[r²SCAN] ZrPdCuIn (space group F-43m): mean density of states in a window of roughly ±0.2 eV centred on EF = 0.363 states/eV per atom, mean Fermi speed = 5.047 10⁵ m/s
[r2SCAN-L] Ta (space group R-3m): mean density of states in a window of roughly ±0.2 eV centred on EF = 1.344 states/eV per atom, mean Fermi speed = 3.628 10⁵ m/s
[HSE06] CoCa8 (space group Fm-3m), uniaxial strain ε = -0.75% along [110] (remark: doubtful): mean density of states in a window of roughly ±0.2 eV centred on EF = 0.585 states/eV per atom
[LDA] InCu4Zn (space group F-43m): mean density of states in a window of roughly ±0.2 eV centred on EF = 0.413 states/eV per atom
[PBEsol] AlRu5Nb2 (space group Pmmm), fixed Nb2Ru5Co cell: mean density of states in a window of roughly ±0.2 eV centred on EF = 0.913 states/eV per atom
[WC] BiGa2Cu6Sb (space group P-6m2) (remark: doubtful): mean density of states in a window of roughly ±0.2 eV centred on EF = 0.425 states/eV per atom
[PBEsol] FeSi-type CrGe, (001)-plane biaxial strain: -3%, cell clamped out of plane: mean density of states in a window of roughly ±0.2 eV centred on EF = 1.000 states/eV per atom, spin polarization around the Fermi energy = 18.06 %, maximum spin magnetic moment on a single atom = 0.534 μB, average in-plane stress (tensile positive) = -15.31 GPa
[vdW-DF-cx] rock-salt GaTe (space group Fm-3m), +1.5% uniaxial strain along [001], other dimensions held: mean density of states in a window of roughly ±0.2 eV centred on EF = 0.429 states/eV per atom, mean Fermi speed = 10.63 10⁵ m/s, elastic strain energy = 1.331 meV/atom, uniaxial stress (tension positive) = 1.077 GPa
[HSE06] PdTa2Sb3 (space group P-4m2): mean density of states in a window of roughly ±0.2 eV centred on EF = 0.431 states/eV per atom
[PBEsol+SOC] FeUAs2 (space group P4/nmm), uniaxial strain ε = +1% along [100]: mean density of states in a window of roughly ±0.2 eV centred on EF = 1.457 states/eV per atom, maximum spin magnetic moment on a single atom = 0.153 μB, maximum absolute m_orb over all atomic sites = 0.210 μB
[WC] CsCl-type RhMn: mean density of states in a window of roughly ±0.2 eV centred on EF = 0.795 states/eV per atom, mean Fermi speed = 3.946 10⁵ m/s, spin polarization around the Fermi energy = 79.23 %, maximum spin magnetic moment on a single atom = 3.459 μB [expt.: RhMn (tetragonal CuAu (L1_0) type, P4/mmm): ordered moment 2.3 μB (for Mn, 77 K, neutron diffraction)]
[HSE06] Ga4AsBi3 (space group R3m): mean density of states in a window of roughly ±0.2 eV centred on EF = 0.039 states/eV per atom
[SOGGA] Ga4InCu2 (space group C2/m), (100) in-plane biaxial strain of -3%: mean density of states in a window of roughly ±0.2 eV centred on EF = 0.322 states/eV per atom, average in-plane stress (tensile positive) = -3.672 GPa
[HSE06] AlPtLa (space group C2/m), fixed LaNiAl cell: mean density of states in a window of roughly ±0.2 eV centred on EF = 0.365 states/eV per atom
[LDA] Co2Te (space group Cmcm): mean density of states in a window of roughly ±0.2 eV centred on EF = 0.689 states/eV per atom, spin polarization around the Fermi energy = 37.45 %, maximum spin magnetic moment on a single atom = 1.248 μB
[rSCAN] InPd3Mg4 (space group P4/mmm), uniaxial strain ε = +2.4% along [001]: mean density of states in a window of roughly ±0.2 eV centred on EF = 0.311 states/eV per atom